HSE06 on r2SCAN+rVV10 geometries gives layered hexagonal (held flat) AlN with Mg on 8.33% of the cation sites and Zr on 8.33% of the cation sites (clamped to the wurtzite phase's (0001) plane at +2% biaxial strain, one quasi-random Al40Mg4Zr4N48 cell) (remark: not checked against measurements) a film energy relative to the wurtzite-type film of 190.5 meV per formula unit.
r2SCAN+rVV10 gives zinc and zirconium co-doped AlN, hexagonal BN-like polymorph with planarity enforced, 8.33% and 8.33% of cation sites respectively (clamped to the wurtzite phase's (0001) plane at -3% biaxial strain, one quasi-random Al40Zn4Zr4N48 cell) (remark: not checked against measurements) a film energy relative to the wurtzite-type film of 584.1 meV per formula unit.
LDA gives calcium and hafnium co-doped GaN, hexagonal BN-like polymorph with planarity enforced, 8.33% and 8.33% of cation sites respectively (clamped to the wurtzite phase's (0001) plane at -2% biaxial strain, one quasi-random Ga40Ca4Hf4N48 cell) (remark: not checked against measurements) a film energy relative to the wurtzite-type film of 540.3 meV per formula unit.
r2SCAN predicts that calcium and hafnium co-doped AlN, hexagonal BN-like polymorph with planarity enforced, 8.33% and 8.33% of cation sites respectively (clamped to the wurtzite phase's (0001) plane at -2% biaxial strain, one quasi-random Al40Ca4Hf4N48 cell) (remark: not checked against measurements) has a film energy relative to the wurtzite-type film of 514.4 meV per formula unit.
LDA gives layered hexagonal (held flat) AlN with Zn on 16.7% of the cation sites and Ti on 16.7% of the cation sites (clamped to the wurtzite phase's (0001) plane at +1% biaxial strain, one quasi-random Al32Zn8Ti8N48 cell) (remark: not checked against measurements) a film energy relative to the wurtzite-type film of 228.2 meV per formula unit.
HSE06 on r2SCAN+rVV10 geometries gives zinc and zirconium co-doped GaN, hexagonal BN-like polymorph with planarity enforced, 8.33% and 8.33% of cation sites respectively (clamped to the wurtzite phase's (0001) plane at +2% biaxial strain, one quasi-random Ga40Zn4Zr4N48 cell) (remark: not checked against measurements) a film energy relative to the wurtzite-type film of 362.6 meV per formula unit.
r2SCAN predicts that AlN in the flat-layer P6_3/mmc-type hexagonal structure (planarity imposed), cation sites 6.25% occupied by Hf and 2.08% vacant for charge neutrality (clamped to the wurtzite phase's (0001) plane at +1% biaxial strain, one quasi-random Al44Hf3N48 cell) (remark: not checked against measurements) has a film energy relative to the wurtzite-type film of 292.8 meV per formula unit.
PBEsol predicts that Gd-doped layered hexagonal GaN (33.3% of cation sites, layers held flat) (clamped to the wurtzite phase's (0001) plane at +2% biaxial strain, one quasi-random Ga32Gd16N48 cell) (remark: not checked against measurements) has a film energy relative to the wurtzite-type film of 260.0 meV per formula unit.
r2SCAN gives AlN in the layered hexagonal phase constrained flat, with anion-site O at 6.25% and compensating cation vacancies at 2.08% of cation sites (clamped to the wurtzite phase's (0001) plane at +1% biaxial strain, Al47N45O3 cell) (remark: not checked against measurements) a film energy relative to the wurtzite-type film of 336.7 meV per formula unit.
LDA predicts that layered hexagonal (held flat) AlN with Mg on 16.7% of the cation sites and Si on 16.7% of the cation sites (clamped to the wurtzite phase's (0001) plane at +1% biaxial strain, one quasi-random Al32Mg8Si8N48 cell) (remark: not checked against measurements) has a film energy relative to the wurtzite-type film of 329.9 meV per formula unit.
PBEsol gives calcium and zirconium co-doped GaN, hexagonal BN-like polymorph with planarity enforced, 16.7% and 16.7% of cation sites respectively (clamped to the wurtzite phase's (0001) plane at 0% biaxial strain, one quasi-random Ga32Ca8Zr8N48 cell) (remark: not checked against measurements) a film energy relative to the wurtzite-type film of 302.4 meV per formula unit.
r2SCAN+rVV10 gives calcium and hafnium co-doped AlN, hexagonal BN-like polymorph with planarity enforced, 16.7% and 16.7% of cation sites respectively (clamped to the wurtzite phase's (0001) plane at +2% biaxial strain, one quasi-random Al32Ca8Hf8N48 cell) (remark: not checked against measurements) a film energy relative to the wurtzite-type film of 198.3 meV per formula unit.
LDA predicts that AlN in the flat-layer P6_3/mmc-type hexagonal structure (planarity imposed), cation sites 6.25% occupied by Si and 2.08% vacant for charge neutrality (clamped to the wurtzite phase's (0001) plane at -1% biaxial strain, one quasi-random Al44Si3N48 cell) (remark: not checked against measurements) has a film energy relative to the wurtzite-type film of 452.5 meV per formula unit.